We ran r2SCAN meta-GGA on Hf2Co21B6 (space group Fm-3m) and found that its magnetization M is 0.95 μB per atom.
When TcSc (space group Pmma) is calculated with r2SCAN meta-GGA, the magnetization M is 0.00 μB per atom.
We ran r2SCAN meta-GGA on VScP (space group Pnma) (remark: the magnetic order is undecided) and found that its magnetization M is 0.00 μB per atom.
We ran r2SCAN+rVV10 on RuMg2Ge (space group P6_3/mmc) and found that its magnetization M is 0.00 μB per atom.
We ran r2SCAN meta-GGA on La2SrO4 (space group Fd-3m) and found that its magnetization M is 0.00 μB per atom.
We ran r2SCAN meta-GGA on Ti2Te (space group C2/m) and found that its magnetization M is 0.00 μB per atom.
We ran r2SCAN+rVV10 on Ca3Si2P4 (space group P2_1/c) and found that its magnetization M is 0.00 μB per atom.
When Rh2TaGa (space group Fm-3m) is calculated with DFT (PBEsol), the magnetization M is 0.00 μB per atom.
We ran HSE06 hybrid DFT on Ta2ZrO7 (space group Pa-3) and found that its magnetization M is 0.00 μB per atom.
We ran r2SCAN meta-GGA on TmCoGe2 (space group Cmcm) (remark: 4f moments left out) and found that its magnetization M is 0.00 μB per atom.
When Sb2SeBr (space group R-3m) is calculated with r2SCAN+rVV10, the magnetization M is 0.00 μB per atom.
We ran r2SCAN meta-GGA on HgNi2Y2 (space group Cmmm) and found that its magnetization M is 0.00 μB per atom.
We ran B3LYP on Zn2GeS4 (space group I-42m) and found that its magnetization M is 0.00 μB per atom.
When Zr8C3O2 (space group R-3m) is calculated with r2SCAN meta-GGA, the magnetization M is 0.00 μB per atom.
When LaAsTe (space group Pnma) is calculated with r2SCAN+D4, the magnetization M is 0.00 μB per atom.
When Ba2ScSbO6 (space group Fm-3m) is calculated with r2SCAN meta-GGA, the magnetization M is 0.00 μB per atom.
We ran r2SCAN meta-GGA on CaLaPt8B2 (space group P6/mmm) and found that its magnetization M is 0.00 μB per atom.
We ran r2SCAN meta-GGA on YThN2 (space group P4/mmm) and found that its magnetization M is 0.00 μB per atom.
When PbBrCl (space group Pnma) is calculated with r2SCAN+rVV10, the magnetization M is 0.00 μB per atom.
When YInS3 (space group Pnma) is calculated with HSE06 hybrid DFT, the magnetization M is 0.00 μB per atom.
We ran r2SCAN meta-GGA on Al4ZnBa3 (space group Pmmn) and found that its magnetization M is 0.00 μB per atom.
When AuPt8 (space group P-3m1) is calculated with r2SCAN+rVV10 (remark: the magnetic order is undecided), the magnetization M is 0.20 μB per atom.
We ran r2SCAN meta-GGA on GaPd2Mg2 (space group Immm) and found that its magnetization M is 0.00 μB per atom.
When Dy2Se2S (space group Immm) is calculated with r2SCAN+rVV10 (remark: 4f moments left out), the magnetization M is 0.00 μB per atom.